Calculations on ZrZnGe (P4/nmm) with r²SCAN yield a first-neighbor distance r(Zn–Ge) of 2.65 Å and a first-neighbor distance r(Zr–Ge) of 2.75 Å.

Calculations on Al4Ge2NiY (R-3m, #166) with r²SCAN yield a wavelength at the reflectance minimum of 410 nm and a reflectance at the dip of 45 %.

Calculations on S2Ta (Fmm2, #42) with r2SCAN+rVV10 yield a calculated E_gap of 0.00 eV.

With r2SCAN+rVV10, we obtain for MgS3Si (P21/m, #11) a bulk-to-shear modulus ratio of 1.54, a longitudinal wave speed c_L of 4.69 km/s, a transverse sound velocity of 2.76 km/s, an average sound velocity of 3.06 km/s, a Θ_D of 328 K and a minimum lattice contribution to the thermal conductivity of 0.74 W m⁻¹ K⁻¹.

Calculations on Y2AgAu (P4/mmm) with r²SCAN yield a density of states at the Fermi energy of 0.54 per eV per atom.

With r2SCAN+rVV10, we obtain for HgAs2 (P-3m1) a minimum As–As interatomic distance of 2.47 Å and a minimum Hg–Hg interatomic distance of 3.55 Å.

With r2SCAN+rVV10, we obtain for C9H11ClCu2O10 (Cmcm, #63) an O 2p orbital occupancy per atom of 4.8, an occupied O 2p band centre relative to the VBM of -4.28 eV, a Cl 3p orbital occupancy per atom of 5.6 and an occupied Cl 3p band centre relative to the VBM of -2.12 eV.

Calculations on CoLa4Sb2 (I4/mmm, #139) with r2SCAN+rVV10 yield a total magnetic moment per atom of 0.00 Bohr magnetons per atom.

With r²SCAN, we obtain for Ru2Ti3Zn (P4/mmm, #123) a formation energy per atom of -0.63 eV atom⁻¹.

With r²SCAN, we obtain for MnCo3Zn2 (Cmmm) a density of states at the Fermi energy of 0.67 per eV per atom.

Calculations on CuNi5Zn4 (P4/mmm, #123) with r²SCAN yield an electric field gradient V_zz at Cu of 0.70 ×10²¹ V/m², a η_Q(Cu) of 0.00, a Cu NQCC (absolute value) of 3.73 MHz and a highest pure quadrupole resonance frequency of copper of 1.87 MHz.

Calculations on BiMg3Pt12 (P4/mmm, #123) with r²SCAN yield a C_abs/V of a small sphere in water (400–700 nm) of 11 μm²/μm³ and a C_abs/V of a small sphere in water (700–1350 nm) of 3.5 μm²/μm³.